Simulation summary

At the DD-PBE0 on HSE06 geometries level, Pd replacing Ga in hexagonal GaN (charge -1, spin 1, about Cs symmetry, nucleus: Ga with 4 N at 1.91 to 1.97 Å, 3.2 Å from the atom with the most spin, mean of 2 alike) shows a quadrupole coupling eQVzz/h of ⁶⁹Ga of -12.1 MHz and a net spin on the atom (in its Voronoi cell) of 0.002 electrons.